First-principles data

Formula & Case & Method & Remark & Result \\
\hline
amorphous La2O3 & reaction La-O + H2 → La-H + H-O of one molecule with one La-O bond, at one 2.41 Å bond picked as typical, with the attacked La bonded to 7 O, and the leaving O to 3 La at angles of 104° and 122° to the bond, at the transition state & r2SCAN+rVV10 & a learned potential made the glass; other bonds change too; the attacked bond doesn't fully break; the product is barely a minimum & imaginary wavenumber ν̃‡ with the spectator glass atoms fixed 52 cm⁻¹; distance between the attacked La and the leaving O 2.62 Å; La–H distance (attacked atom to the molecule's attacking atom) 2.66 Å; distance between the attacking H of the molecule and the transferred H 1.05 Å; d(O_leaving–H_transferred) 1.18 Å \\
Si(110) surface with all other sites capped by H & gain peak (mostly the symmetric Ge-H stretch of GeH3 bonded to Ge) in the infrared difference spectrum (after less before, reacting groups only, field normal to the surface, 20 cm-1 line width) of the step Ge2H6(g) → Ge2H5* + H* (at two bonded surface atoms (bare Si and bare Si)), simulation cell of 1.3 nm² & r2SCAN+rVV10 & the product may have lower forms & harmonic frequency 2132 cm⁻¹ \\